First-principles data

Compound & System & Method & Remark & Stable charge state at the VBM of 4H-SiC [e] & Stable defect charge in the n-type limit (E$_{F}$ = E$_{CBM}$) of 4H-SiC [e] \\
\hline
C dangling bond (backed by three Si, a C adatom over a second-layer C) near the interface of SiO2 on the polar faces of 4H-SiC (model 2) & 0.4 Å into the amorphous SiO2 from interface 1, the Si face, (0001), of 4H-SiC against SiO2 & DFT-r2SCAN & one site in one model; shallow levels aren't counted & 1 & 0.00 \\